Simulation summary

C₂H₄(ads) on bare α-phase Al₂O₃(0001), coverage 0.73 per nm², intact | r2SCAN+rVV10 | adsorbate net charge from Bader analysis 0.02 e | ΔE_vac on adsorption -0.42 eV
aqueous species MoO(OH)₂(H₂O)₃⁺, distorted octahedral, doublet | ωB97M-V/SMD//B3LYP-D4 with no outer waters | WBI(Mo–O_oxo) 1.91 | bond order between molybdenum and coordinated OH⁻ from Wiberg analysis 0.82 | lowest Mo–OH2 Wiberg bond index 0.21 | highest WBI among the Mo–H2O bonds 0.30